Formula, System, Functional, Remark, Result
N₂H₄ adsorbed on Rh(111) with a precoverage of 3.0 CH₂CHCH₂ nm⁻², cell cross-section 1.01 nm^2, RPBE//rev-vdW-DF2, the same calculation in rev-vdW-DF2 missed its lab check on clean surfaces, adsorption energy E_ads (negative = bound) 0.04 eV; adsorption energy difference from the bare surface (positive if weaker) 0.64 eV
IrAl(110) slab with Al/Ir termination carrying adsorbed Al(CH₃CH(CH₂)CH₃)3, -, rev-vdW-DF2, this method missed its lab check, "adsorption energy E_ads (negative = bound) -1.79 eV; energy of formation from Al(s), CH₄(g) and H₂(g) 6.01 eV"
Co(acac)3 adsorbed on α-cristobalite SiO2(101) with 4.9 single silanols per nm², "molecular adsorption, coverage 0.61 nm⁻²", r2SCAN+rVV10, this method missed its lab check, adsorption energy (negative if bound) -1.44 eV
adsorbed CH₃I on Cu(111), -, rev-vdW-DF2, this method missed its lab check, "adsorption energy E_ads (negative = bound) -0.58 eV; ΔE_f (vs. CH₄(g), HI(g), H₂(g)) 0.08 eV"
"PH3 adsorbed on fluorinated wurtzite ZnO(10-10), with 11.9 F per nm²", "coverage 0.75 per nm², intact", ωB97M-V//r2SCAN+rVV10, "not checked against measurements; the surface is metastable, as it has a lower form; a bond of the surface opens", adsorption energy (negative if bound) -0.77 eV
Mo(C₆H₆)₂ adsorbed on Mo(110) with an H precoverage of 4.6 nm⁻², cell cross-section 1.75 nm^2, r2SCAN+rVV10//rev-vdW-DF2, the same calculation in rev-vdW-DF2 missed its lab check on clean surfaces, adsorption energy E_ads (negative = bound) -2.22 eV; adsorption energy difference from the bare surface (positive if weaker) 0.06 eV
AlMe3 adsorbed on bare amorphous Al2O3, "molecular adsorption, coverage 0.90 nm⁻²", r2SCAN+rVV10, "not checked against measurements; one small patch, and a learned potential made the glass; counts from the monomer, though the vapour can be largely dimers; at best metastable, as a reacted form is lower in r2SCAN+rVV10", adsorption energy (negative if bound) -2.61 eV
"Ta(NMe2)5 adsorbed on fluorinated monoclinic HfO2(001), with 7.6 bridging F per nm²", "molecular adsorption, coverage 0.95 nm⁻²", rev-vdW-DF2//r2SCAN+rVV10, "not checked against measurements; one of several forms of this termination; the surface is metastable, as it has a lower form", adsorption energy (negative if bound) -0.91 eV
"HfCl4 adsorbed on 4H-SiC(0001), with one H on each top Si atom", "coverage 1.02 per nm², intact", RPBE-D3//r2SCAN+rVV10, not checked against measurements, adsorption energy (negative if bound) -0.37 eV
"Cr(CO)₆ adsorbed on the clean, buckled-dimer Si(100)-p(2×2) surface", "molecular adsorption, coverage 0.85 nm⁻²", r2SCAN+rVV10, this method missed its lab check, adsorption energy (negative if bound) -0.71 eV
"Hf(OMe)4 adsorbed on bare θ-TaN(0001), ending in Ta", "molecular adsorption, coverage 1.12 nm⁻²", rev-vdW-DF2, "the same calculation in r2SCAN+rVV10 missed its lab check; partly dissociated, with a bond stretched by over 18%; counts from the monomer, though the vapour can be largely dimers; the surface is metastable, as it has a lower form", adsorption energy (negative if bound) -3.36 eV
MoCl₅/m-ZrO₂(1̄11) (clean surface), "molecular adsorption, coverage 0.75 nm⁻²", rev-vdW-DF2//r2SCAN+rVV10, "not checked against measurements; at best metastable, as a reacted form is lower in r2SCAN+rVV10", adsorption energy (negative if bound) -3.02 eV
"HI surface species on an MoSi₂(112) slab (tetragonal, Si-terminated)", -, rev-vdW-DF2, "this method missed its lab check; some starts fell apart, so it may be short-lived", adsorption energy E_ads (negative = bound) -0.33 eV
"SiCl4 adsorbed on chlorinated rutile TiO2(110), with 2.6 terminal Cl and 2.6 bridging Cl per nm²", "coverage 0.87 per nm², intact", HSE06-D3//r2SCAN+rVV10, not checked against measurements; depends on the slab's thickness, adsorption energy (negative if bound) -0.74 eV
"N₂ on Ni-terminated δ-Ni₂Si(100), indexed with b < a < c", -, optB88-vdW//rev-vdW-DF2, the same calculation in rev-vdW-DF2 missed its lab check, adsorption energy E_ads (negative = bound) -0.88 eV; energy of formation from NH₃(g) and H₂(g) 0.67 eV
"SiMe2Cl2 adsorbed on Si0.5Ge0.5(100)-(2×1), with one H on each dimer atom", "molecular adsorption, coverage 0.82 nm⁻²", rev-vdW-DF2//r2SCAN+rVV10, not checked against measurements; one random arrangement of the alloy, adsorption energy (negative if bound) -0.32 eV